Task: estimate the LDA result for Fe4CoNiB4 (C2/m).
Answer: calculated bandgap energy 0.00 eV

Q: What does HSE06 give for monoclinic disilicon dinitride oxide (#9)?
A: The calculated bandgap energy is 6.64 eV.